formula & symmetry & functional & bulk modulus B [GPa] \\
\hline
PtCuAgZn & P4mm & PET-MAD-S 1.6 (machine-learned potential) & 127 \\
LaLu3N2Se2F2 & Cm & DFT-PBEsol & 72 \\
Li3ErBi2 & P-3m1 & PET-OMat-S (machine-learned potential) & 38 \\
In2AlNAs2 & I-4m2 & DFT-PBEsol & 79 \\
Ca4TeSe3 & R-3m & DFT-PBEsol & 49 \\
Mn6SiGe2 & P-62m & DFT-r2SCAN & 129 \\
HfTiNi2W2 & Imm2 & DFT-HSE06 & 202 \\
K2Ag2SeTe & P-6m2 & DFT-PBEsol & 29 \\
W2Ru5Ir & Amm2 & PET-OMAD-S (machine-learned potential) & 318 \\
CsRbLi4Sb2 & Pmm2 & DFT-PBEsol & 17 \\
CsTe & Pbam & PET-OMAD-S (machine-learned potential) & 13 \\
YCu4Si2 & I4/mmm & PET-OMat-S (machine-learned potential) & 114 \\
NiLi7 & Fm-3m & DFT-PBEsol & 22 \\
NbVSi & P4/nmm & MACE-MPA-0 (machine-learned potential) & 147 \\
Ti4CN3 & Amm2 & SevenNet-l3i5 (machine-learned potential) & 255 \\
NaPtPO4 & I4/mcm & DFT-PBEsol & 39 \\